Computed values

We ran DD-RSH-CAM on the molybdenum interstitial (Mo_i) in luzonite-type Ga3AlAs4 (ordered phase of the alloy) and found that its r_min(Mo–Al), charge state q = +2 is 2.61 Å, its r_min(Mo–Al), charge state q = +1 is 2.59 Å and its r_min(Mo–Ga), charge state q = 0 is 2.56 Å.